Calculated properties

Ge2N2O (Imm2, #44), ε_[010] = -1.5%, uniaxial; PBE+D3; computed E_g^dir 3.157 eV
Tl3Al3P3SbAs2 (P31m), at 4 GPa; B3LYP; computed E_g^dir 1.333 eV
t-zirconia; HSE06@PBE; computed E_g^dir 6.204 eV; vs expt.: ZrO2 (tetragonal, P42/nmc): smallest direct gap = 5.87 eV (film, nanostructure, 5 nm layers in Al2O3 nanolaminate, Al2O3 absorption subtracted, optical transmission and reflection)
zinc oxide, two-dimensional structure, both in-plane lattice constants changed by +0.75%; HSE06@PBE; computed E_g^dir 4.834 eV